Crystal  System  Functional  Remark  Spacing between cation layers 1 and 2 (counted from the face with the higher vacuum level) [Å]  Spacing between cation layers 2 and 3 (counted from the face with the higher vacuum level) [Å]  Spacing between cation layers 3 and 4 (counted from the face with the higher vacuum level) [Å]  Spacing between cation layers 4 and 5 (counted from the face with the higher vacuum level) [Å]  Spacing between cation layers 5 and 6 (counted from the face with the higher vacuum level) [Å]  Spacing between cation layers 6 and 7 (counted from the face with the higher vacuum level) [Å]
vacuum-separated ZrO2 (112) slab containing 8 cation planes and constructed from the tetragonal structure (space group P42/nmc)  indexed on a 3.6 × 3.6 × 5.2 Å cell, with 1 × (3 O replaced by 2 N) on each face per 37 Å² cell  r2SCAN+rVV10  not checked against measurements; it may have no barrier to the lower form; only metastable  1.428  1.968  1.796  1.838  1.830  1.911